Calculated properties

compound & space group & system & functional & volume per atom [A^3/atom] \\
\hline
Hf16Ti16C32N & Cm & no spin & DFT-r2SCAN & 11.3 \\
Au3CePt2 & #44 & - & DFT-r2SCAN & 19.2 \\